First-principles data

We ran MN12-SX on La₂PdCuSi₄ (space group Amm2, No. 38) and found that its electronic density of states near the Fermi level (within about 0.2 eV) is 0.214 states/eV per atom.
When Sc2ZrIn (space group P4/mmm) is calculated with LAK, the electronic density of states near the Fermi level (within about 0.2 eV) is 0.855 states/eV per atom and the mean Fermi velocity ⟨vF⟩ is 3.470 10⁵ m/s.
When Ti₂Ta₅ (space group I4/mmm, No. 139) ((100) in-plane biaxial strain of -2.4%) is calculated with SG4, the electronic density of states near the Fermi level (within about 0.2 eV) is 1.640 states/eV per atom, the E_strain is 13.49 meV per atom and the avg. in-plane stress (+ = tension) is -4.616 GPa.
When cubic CsHgCl3 (space group Pm-3m) is calculated with PBEsol, the electronic density of states near the Fermi level (within about 0.2 eV) is 0.123 states/eV per atom, the Hill-averaged shear modulus GH is 12.19 GPa, the Hill-averaged Young's modulus is 32.75 GPa, the elastic modulus C11 is 57.15 GPa, the elastic modulus C12 is 23.61 GPa and the elastic modulus C44 is 9.83 GPa.
When La2Au6Tl (space group P-3m1) (on the lattice of La2Au6Al) is calculated with optB88-vdW, the electronic density of states near the Fermi level (within about 0.2 eV) is 0.450 states/eV per atom.
When CuCo₂Sn₂ (space group Pmma, No. 51) ((100) in-plane biaxial strain of +0.8%) is calculated with optB88-vdW, the electronic density of states near the Fermi level (within about 0.2 eV) is 0.692 states/eV per atom, the DOS spin polarization near EF is -18.30 % and the max. atomic spin moment ms is 0.331 μ_B.
We ran BEEF-vdW on W₄IrPt₃ (space group Fmm2, No. 42) (uniaxially strained by -1.6% along [010]) and found that its electronic density of states near the Fermi level (within about 0.2 eV) is 0.556 states/eV per atom.
When BeAu2GeO4 (space group I-4) is calculated with PBEsol, the electronic density of states near the Fermi level (within about 0.2 eV) is 0.441 states/eV per atom.
When Pd₃Co₂ (space group Cmmm, No. 65) is calculated with r²SCAN, the electronic density of states near the Fermi level (within about 0.2 eV) is 0.720 states/eV per atom, the DOS spin polarization near EF is -66.96 % and the max. atomic spin moment ms is 2.211 μ_B.
When WNi₇ (space group I4/mmm, No. 139) is calculated with LDA+SOC, the electronic density of states near the Fermi level (within about 0.2 eV) is 1.039 states/eV per atom.
When MgLa₃Ru (space group Pm-3m, No. 221) is calculated with PBEsol, the electronic density of states near the Fermi level (within about 0.2 eV) is 0.943 states/eV per atom.
When Ti3S4SeTe (space group P3m1) (at 4 GPa) is calculated with r2SCAN+D3(BJ), the electronic density of states near the Fermi level (within about 0.2 eV) is 0.300 states/eV per atom.
When Y₃ScGeBiSe₂ (space group Pm, No. 6) is calculated with LDA, the electronic density of states near the Fermi level (within about 0.2 eV) is 0.298 states/eV per atom.
When 2H-NbS2 (space group P63/mmc) is calculated with r2SCAN+D3(BJ), the electronic density of states near the Fermi level (within about 0.2 eV) is 0.886 states/eV per atom.
When Ba₃S (space group Cmme, No. 67) is calculated with r²SCAN, the electronic density of states near the Fermi level (within about 0.2 eV) is 0.702 states/eV per atom.
We ran TPSS on CoAu₅In₂Bi₂ (space group P3m1, No. 156) (2 GPa) (remark: doubtful) and found that its electronic density of states near the Fermi level (within about 0.2 eV) is 0.442 states/eV per atom.